DFT-PBE gives NaSbTe₂ [R3̄m] (remark: doubtful: it includes the strain energy of another functional's geometry) a relative energy E_rel (reference: P3m1 structure) of -112.5 meV per atom. SCAN gives 6H-SiC [P63mc] (started as P63mc) (remark: doubtful: it includes the strain energy of another functional's geometry) a relative energy E_rel (reference: P3m1 structure) of -1.15 meV per atom. DFT-PBE gives ordered Cd₀.₅Hg₀.₅Se [R3m] a relative energy E_rel (reference: P3m1 structure) of -3.37 meV per atom. PET-MAD-S 1.6 (machine-learned potential) gives the Pt-Cu compound PtCu [Pm3̄m] a relative energy E_rel (reference: P3m1 structure) of -17.60 meV per atom. PET-OMat-S (machine-learned potential) gives ordered Si₀.₅Sn₀.₅ [P6₃mc] a relative energy E_rel (reference: P3m1 structure) of -12.53 meV per atom. EAM (force field) gives the Ti-Ta compound TiTa [R3̄m] a relative energy E_rel (reference: P3m1 structure) of 31.71 meV per atom. DFT-PBEsol gives In2PAs [P-4m2] a relative energy E_rel (reference: P3m1 structure) of -2.29 meV per atom. DFT-PBE predicts that B1 zinc sulfide has a relative energy E_rel (reference: P3m1 structure) of 318.1 meV per atom. DFT-PBEsol gives ordered PbS₀.₅Te₀.₅ [R3̄m] a relative energy E_rel (reference: P3m1 structure) of -56.76 meV per atom. RPBE predicts that ScAlN2 [Pna21] has a relative energy E_rel (reference: P3m1 structure) of -68.18 meV per atom. DFT-PBEsol predicts that YScO3 [Pm-3m] (remark: doubtful: it includes the strain energy of another functional's geometry) has a relative energy E_rel (reference: P3m1 structure) of 404.4 meV per atom. DFT (LDA) predicts that CuPt-ordered In₀.₅Ga₀.₅Sb [R3m] has a relative energy E_rel (reference: P3m1 structure) of -10.98 meV per atom. MACE-MPA-0 (machine-learned potential) gives delafossite copper aluminum oxide [R3̄m] a relative energy E_rel (reference: P3m1 structure) of -415.4 meV per atom. PBE+D3 gives the zinc tin sulfide ZnSnS₃ [R3c] (remark: doubtful: it includes the strain energy of another functional's geometry) a relative energy E_rel (reference: P3m1 structure) of 9.76 meV per atom. DFT-PBE gives ordered CdSe₀.₅Te₀.₅ [P4̄m2] a relative energy E_rel (reference: P3m1 structure) of -6.20 meV per atom, a shear modulus (VRH average) of 13.20 GPa, an isotropic Young's modulus in the Voigt–Reuss–Hill (VRH) scheme of 35.57 GPa, a Poisson's ratio (Voigt–Reuss–Hill average) of 0.348 and an aggregate compressional wave velocity VP of 3.248 km s⁻¹. Stillinger-Weber (force field) gives ordered ZnS₀.₅Se₀.₅ [R3m] a relative energy E_rel (reference: P3m1 structure) of -0.01 meV per atom.